crystal  theory  remark  result
Ti(0001) on SrO(110) (rock salt structure)  r²SCAN+rVV10  this method failed a lab check: a work of adhesion's change between two substrates  interfacial work of separation 2.31 J m-2; W$_{adh}$ (upper limit 2 × metal surface energy) 2.31 J m-2; equilibrium contact angle 92 degrees
1L-Mo$_{0.25}$W$_{0.75}$S$_2$/1L-WTe$_2$  HSE06 with r²SCAN's spin-orbit shift  -  calculated bandgap of WTe$_2$ 1.139 eV; calculated bandgap of Mo$_{0.25}$W$_{0.75}$S$_2$ 2.048 eV
Pmn21 Cu2CdSiS4(110) on P42/mnm SnO2(100)  r²SCAN+rVV10 with HSE06 band edges  -  valence band offset ΔE$_v$ (positive if lower in SnO$_2$) 2.63 eV; conduction band offset ΔE$_c$ (positive if lower in SnO$_2$) 2.13 eV
PbO(100) (Pbcm) deposited on MgF$_2$(101) (P4$_2$/mnm)  r²SCAN+rVV10 with HSE06 band edges  -  valence band offset ΔE$_v$ (positive if lower in MgF$_2$) 4.73 eV; conduction band offset ΔE$_c$ (positive if lower in MgF$_2$) -2.00 eV
Ru(0001) (P6$_3$/mmc)/CdTe(110) (F$\bar{4}$3m) junction  r²SCAN+rVV10  -  shortest nearest-neighbor distance across the interface 2.67 angstrom; potential step due to the interface dipole 1.21 eV
TiN(100) (Fm$\bar{3}$m)/MgPd(110) (Pm$\bar{3}$m) junction  r²SCAN+rVV10  -  interfacial work of separation 1.66 J m-2; shortest nearest-neighbor distance across the interface 2.30 angstrom; interfacial contact potential -1.32 eV
GeO$_2$(100) (P4$_2$/mnm) deposited on InS(010) (Pnnm)  r²SCAN+rVV10 with HSE06 band edges  -  valence band offset ΔE$_v$ (positive if lower in InS) -2.07 eV; conduction band offset ΔE$_c$ (positive if lower in InS) -0.21 eV
TaSi$_2$/Si(110), with interfacial Li  r²SCAN with HSE06 band edges  this method failed its lab check  n-type Schottky barrier 0.29 eV; p-type Schottky barrier 0.83 eV
amorphous Ti0.6La0.4O1.8 on GaN  r²SCAN with hybrid band edges  a learned potential made the glass  valence-edge offset (barrier for holes) 0.795 eV
Al(111) on Si3N4(10−10) (β-silicon nitride structure)  r²SCAN+rVV10  this method failed its lab check  interfacial work of separation 2.43 J m-2; W$_{adh}$ (upper limit 2 × metal surface energy) 2.06 J m-2; equilibrium contact angle 0 degrees
Sr$_2$Ge(001) (Pnma) deposited on As$_2$Te$_3$(100) (C2/m)  r²SCAN+rVV10 with HSE06 band edges  -  valence band offset ΔE$_v$ (positive if lower in As$_2$Te$_3$) 0.54 eV; conduction band offset ΔE$_c$ (positive if lower in As$_2$Te$_3$) 0.66 eV
Ir(111) (Fm$\bar{3}$m)/CdS(111)A (F$\bar{4}$3m) junction  r²SCAN+rVV10  this method failed a lab check: work of separation  interfacial work of separation 2.04 J m-2
P-4m2 Si3Ge(112) [diamond structure (110)] on Amm2 La4O4Se3(110)  r²SCAN+rVV10 with HSE06 band edges  -  valence band offset ΔE$_v$ (positive if lower in La$_4$O$_4$Se$_3$) 1.48 eV; conduction band offset ΔE$_c$ (positive if lower in La$_4$O$_4$Se$_3$) 0.08 eV
ErS/3C-SiC(100)  r²SCAN with HSE06 band edges  this method failed its lab check; 4f levels left out  n-type Schottky barrier 0.59 eV; p-type Schottky barrier 1.63 eV
ScGa$_3$/InP(100)  r²SCAN  -  interface energy 0.34 J m-2
amorphous HfO$_2$/crystalline Zr$_3$TiN$_4$ interface, with 7 interfacial O atoms per nm²  r²SCAN  a learned potential made the glass; this method failed its lab check  effective workfunction Φ$_{eff}$ 4.361 eV
ZrSi$_2$/Si(100), with interfacial Ti  r²SCAN  -  interface energy 0.66 J m-2
YS/Si(110)  r²SCAN  -  interface energy 0.87 J m-2
amorphous Lu$_{0.9}$Ga$_{0.1}$O$_{1.5}$ on GaN  r²SCAN  a learned potential made the glass  density of the dielectric 8.901 g/cm3; ε$_∞$ of the gate dielectric 3.624
amorphous ZrO$_2$/Zn$_3$Ir interface  r²SCAN  a learned potential made the glass  workfunction of the detached gate metal 3.988 eV; work of separation with slabs frozen at the interface geometry 1.195 J m-2
amorphous Zr0.7B0.3O1.35N0.34 on 4H-SiC  r²SCAN  a learned potential made the glass  density of the dielectric 4.566 g/cm3; ε$_∞$ of the gate dielectric 4.498
TiSe$_2$(0001) (P$\bar{3}$m1)/PbZrO$_3$(011) (Pbam) junction  r²SCAN+rVV10  -  shortest nearest-neighbor distance across the interface 2.91 angstrom; potential step due to the interface dipole 0.00 eV
NiGa/InP(100)  r²SCAN with HSE06 band edges  this method failed a lab check: a barrier's change between two contacts on one III–V crystal; this method failed a lab check: a barrier's change between two nitrides or other such compounds on Si or Ge  n-type Schottky barrier 0.43 eV; p-type Schottky barrier 0.91 eV
amorphous HfO$_2$/crystalline IrNb interface, with 2 interfacial O atoms per nm²  r²SCAN with HSE06 band edges  a learned potential made the glass; doubtful  p-type Schottky barrier 3.631 eV